DFT results

The 12 O atoms (those within 4 Å of the defect) at an O vacancy (charge 0; the missing O was bonded to 1 In and 3 Zn; nearest metals Zn at 1.6 Å, Zn at 2.1 Å, Zn at 2.3 Å, In at 2.6 Å and Zn at 3.3 Å) in amorphous oxide of In and Zn in the atomic ratio 1:5 was studied in r2SCAN meta-GGA (remark: not checked against measurements; a learned potential made the glass), where its average initial-state O 1s BE shift vs. the same atoms in the defect-free cell equals 0.00 eV.